Computed values

Calculations on rock-salt CaTe [Fm-3m] with PBEsol yield a shear modulus (Hill average) of 25.34 GPa, a Young's modulus (Hill average) of 62.91 GPa, an elastic constant C11 of 93.98 GPa, an elastic constant C12 of 13.82 GPa and an elastic constant C44 of 18.48 GPa.
Calculations on YHg [Pm-3m] with PET-OMAD-S (machine-learned potential) yield a shear modulus (Hill average) of 26.66 GPa, a Young's modulus (Hill average) of 70.63 GPa, an elastic constant C11 of 90.44 GPa, an elastic constant C12 of 55.45 GPa, an elastic constant C44 of 35.36 GPa and a highest zone-centre vibration of the computed cell of 142.4 cm⁻¹.